Simulation summary

Q: What does PBEsol ΔSCF on r2SCAN+rVV10 geometries give for a C atom (in C7H11NZr; bonded to 3 H and N; one of 2 alike) of the adsorbed product of the step O-Zr(C5H5)(NMe2)2* + H → O-Zr(C5H5)(NMe2)* + HNMe2 (earlier: ZrCp(NMe2)3 binds at O-H and loses NMe2 as HNMe2) on (101) surface of α-cristobalite SiO₂ with a single-silanol density of 4.9 nm⁻² (surface coverage 0.61 nm⁻²) (remark: not checked against measurements; the product may have lower forms)?
A: The core-level C 1s binding-energy shift (relative to C bonded to 3 H and N in gaseous ZrCp(NMe2)3) is -0.40 eV.

Q: What does HSE06 ΔSCF on r2SCAN+rVV10 geometries give for a C atom (in C2H8NSi; bonded to 3 H and N; one of 2 alike) of reacted SiH3(NMe2) (split into C2H8NSi (on N and Si) and H (on Si)) on bare β-Si₃N₄ (0001) surface (surface coverage 0.67 nm⁻²) (remark: not checked against measurements; the surface is metastable, as it has a lower form; other products may be lower)?
A: The core-level C 1s binding-energy shift (relative to C bonded to 3 H and N in gaseous SiH3(NMe2)) is 0.29 eV.

Task: estimate the HSE06 ΔSCF on r2SCAN+rVV10 geometries result for a C atom (bonded to N and 3 C; one of 2 alike) of intact adsorbed SiH2(NHtBu)2 on fluorinated monoclinic HfO2(-111), with 18.3 F per nm² (coverage 0.76 per nm²) (remark: not checked against measurements; the surface is metastable, as it has a lower form; a bond of the surface opens).
Answer: core-level C 1s binding-energy shift (relative to C bonded to N and 3 C in gaseous SiH2(NHtBu)2) 0.03 eV

Task: estimate the RPBE ΔSCF on r2SCAN+rVV10 geometries result for a C atom (in C2H6N; bonded to 3 H and N; one of 2 alike) of the adsorbed product of the step Hf(NMe2)4 → Hf(NMe2)3* + NMe2* on adsorbate-free Ru (0001) facet (surface coverage 0.99 nm⁻²) (remark: not checked against measurements; the product may have lower forms).
Answer: core-level C 1s binding-energy shift (relative to C bonded to 3 H and N in gaseous Hf(NMe2)4, a mean over 8 such atoms, after adding the adsorbate-free surface's work function) -0.74 eV

Task: estimate the r2SCAN ΔSCF on r2SCAN+rVV10 geometries result for a C atom (bonded to 2 H, N and C; C-N 1.46 Å, C-C 1.52 Å) of intact adsorbed Zr(NEtMe)4 on adsorbate-free Ir (111) facet (surface coverage 0.63 nm⁻²) (remark: not checked against measurements).
Answer: core-level C 1s binding-energy shift (relative to C bonded to 2 H, N and C in gaseous Zr(NEtMe)4, after adding the adsorbate-free surface's work function) -0.50 eV, initial-state part of the C 1s shift (relative to C bonded to 2 H, N and C in gaseous Zr(NEtMe)4, after adding the adsorbate-free surface's work function) 1.43 eV and final-state (screening) part of the C 1s shift (relative to C bonded to 2 H, N and C in gaseous Zr(NEtMe)4, after adding the adsorbate-free surface's work function) -1.93 eV

Q: What does PBEsol ΔSCF on r2SCAN geometries give for a vacancy–aluminum defect pair (VC–AlSi) in 4H-silicon carbide (4H polytype, charge -1, on the C site with 4 Si at 1.88 to 1.90 Å and the Si site with 4 C at 1.88 to 1.89 Å, atom: C with 3 Si at 1.84 to 1.86 Å and 1 Al at 1.97 Å, 2.0 Å from the defect) (remark: such values missed their lab check; the ground state's spin is unsure)?
A: The core-level C 1s binding-energy shift (relative to the same site in the perfect crystal) is -0.92 eV and the core-level C 1s binding-energy shift (relative to the mean over C's sites in the perfect crystal) is -0.95 eV.

Q: What does HSE06 ΔSCF on r2SCAN+rVV10 geometries give for a C atom (bonded to 3 H and N; one of 8 alike) of intact adsorbed Sn(NMe2)4 on hydroxylated monoclinic ZrO2(-111), with 4.5 bridging OH per nm² (coverage 0.75 per nm²) (remark: not checked against measurements; a bond of the surface opens)?
A: The core-level C 1s binding-energy shift (relative to C bonded to 3 H and N in gaseous Sn(NMe2)4) is -1.18 eV.

Q: What does HSE06 ΔSCF on r2SCAN+rVV10 geometries give for a C atom (in C7H11NZr; bonded to 3 H and N; one of 2 alike) of the adsorbed product of the step O-H* + O-Zr(C5H5)(NMe2)2* → (O)2Zr(C5H5)(NMe2)* + HNMe2 (earlier: ZrCp(NMe2)3 binds at O-H and loses NMe2 as HNMe2) on hydroxylated α-Al₂O₃(0001) (15.3 bridging OH/nm²) (surface coverage 0.73 nm⁻²) (remark: not checked against measurements; the product may have lower forms)?
A: The core-level C 1s binding-energy shift (relative to C bonded to 3 H and N in gaseous ZrCp(NMe2)3) is -1.33 eV.